| compound | symmetry | case | functional | result | observed |
|---|---|---|---|---|---|
| tetragonal ordered Cr4In0.5Ga0.5 | P4/n, No. 85 | 2:2 superlattice | PBEsol | reflectance at 589 nm 63.06 %; refractive index at 589 nm 4.672; refractive index at 193 nm 1.630; extinction coefficient at 193 nm 2.231 | - |
| orthorhombic GaTa3 | Cmcm, No. 63 | - | PBEsol | reflectance at 589 nm 53.23 %; refractive index at 589 nm 3.339; refractive index at 193 nm 1.619 | - |
| BaSrMg2Si2 | P4mm | - | r2SCAN | reflectance at 589 nm 50.82 %; refractive index at 589 nm 4.832; extinction coefficient at 589 nm 2.300; refractive index at 193 nm 0.771; extinction coefficient at 193 nm 1.710 | - |
| CdHgSn2Se2 | Pccm | 1 + 1 superlattice | r2SCAN-L | reflectance at 589 nm 53.01 %; extinction coefficient at 589 nm 3.007; refractive index at 193 nm 0.791; extinction coefficient at 193 nm 1.502 | - |
| tetragonal indium mononitride | P42/mnm, No. 136 | - | GW (G₀W₀@HSE06) | reflectance at 589 nm 19.80 %; refractive index at 589 nm 2.482; extinction coefficient at 589 nm 0.506; refractive index at 193 nm 1.975; extinction coefficient at 193 nm 1.120 | InN (wurtzite, P63mc): refractive index 2.93 (at photon energy near the band gap) |
| orthorhombic HgSeSn | Cmme, No. 67 | - | PBEsol+D3(BJ) | reflectance at 589 nm 60.13 %; refractive index at 589 nm 4.248; extinction coefficient at 589 nm 3.883; refractive index at 193 nm 0.983; extinction coefficient at 193 nm 1.608 | - |
| monoclinic ordered Hf0.5Zr0.5SnS4 | P21/m, No. 11 | 2:2 superlattice | rev-vdW-DF2 | reflectance at 589 nm 33.64 %; refractive index at 589 nm 3.406; extinction coefficient at 589 nm 1.057; refractive index at 193 nm 2.029; extinction coefficient at 193 nm 2.495 | - |
| orthorhombic GaHf4Sn | Pbcm, No. 57 | 2:2 superlattice | r2SCAN | reflectance at 589 nm 42.57 %; refractive index at 589 nm 3.333; extinction coefficient at 589 nm 2.107; refractive index at 193 nm 2.467; extinction coefficient at 193 nm 2.499 | - |